Within transition-state theory on optB88-vdW//r2SCAN+rVV10, the reaction [CH3S]* + MoCl5 → Cl* + [CH3S]MoCl4* at a full inhibitor layer of methanethiol (bound by MeSH → CH3S* + ½ H2; 8.1 per nm²) on W(110) (clean surface) (lateral cell area 1.48 nm², under 10 Pa of gas) (remark: not checked against measurements; a lower path may exist; a product has no bond to the surface, and might desorb; each molecule is taken to wait as the bound ion; from a constrained structure, not a true saddle; with estimated vibrations) is found to have a common logarithm of the rate coefficient for the reverse process (per second) at 400 °C of -7.7.